r2SCAN+rVV10 with HSE06 band edges predicts that Lu$_2$Ti$_2$O$_7$(110) on SnO$_2$(110) has a valence band offset E$_v$(Lu$_2$Ti$_2$O$_7$) − E$_v$(SnO$_2$) of 0.706 eV and a conduction band offset E$_c$(Lu$_2$Ti$_2$O$_7$) − E$_c$(SnO$_2$) of 2.13 eV.